Within HSEsol, monoclinic NbFe2Te3 (P2_1/m, No. 11) is found to have a calculated band gap of 0.0 eV.
Within r2SCAN, the (10-10) surface of TaAu5 (P-62m) (17.1 Å film) is found to have a calculated band gap of 0.0 eV.
Within HSEsol, the (100) surface of tetragonal CaScPt2Al (I-4m2, No. 119) (6.2 Å film) is found to have a calculated band gap of 0.0 eV.
The (001) surface of orthorhombic Ti6Co5Cu (Immm, No. 71) (18.8 Å film) was studied in r2SCAN (remark: doubtful), where its calculated band gap equals 0.0 eV.
Within LDA, the (010) surface of monoclinic CoCu2Al4 (Cm, No. 8) (6.9 Å film) is found to have a calculated band gap of 0.0 eV.
Within mBEEF, the (11-20) surface of hexagonal YTlSeTe (P-6m2, No. 187) (10.5 Å film) is found to have a calculated band gap of 1.8 eV.
MgLaCu2Al (I-4m2) was studied in HSE06, where its calculated band gap equals 0.0 eV.
Within HSEsol, tetragonal CsK2I3 (I4/mmm, No. 139) is found to have a calculated band gap of 4.8 eV.
Within HSE06, the (11-20) surface of rhombohedral La2Sc3 (R-3m, No. 166) (6.8 Å film) is found to have a calculated band gap of 0.0 eV.
Within HSE06, orthorhombic NbMoHf2O8 (C222, No. 21) is found to have a calculated band gap of 1.6 eV.
monoclinic ordered Cd0.75Zn0.25Se0.75Te0.25 (Cm, No. 8) was studied in HSE06, where its calculated band gap equals 1.3 eV.
Within HSE06, the (110) surface of tetragonal TiIr2In (P4/mmm, No. 123) (6.3 Å film) is found to have a calculated band gap of 0.0 eV.
The (110) surface of tetragonal Rh4Al (I4/m, No. 87) (16.9 Å film) was studied in PBEsol, where its calculated band gap equals 0.0 eV.
Within HSE06, the (001) surface of orthorhombic Ta8Pt (Fmmm, No. 69) (13.6 Å film) is found to have a calculated band gap of 0.0 eV.
Within r2SCAN, a film with its surfaces parallel to the (100) planes of HfPd2Au6 (about 12 Å thick (on the ordered crystal's own axes), with Cu for the outermost Au) is found to have a calculated band gap of 0.0 eV.
Within HSE06, the (100) surface of tetragonal VRh2Ga (I4/mmm, No. 139) (5.9 Å film) is found to have a calculated band gap of 0.0 eV.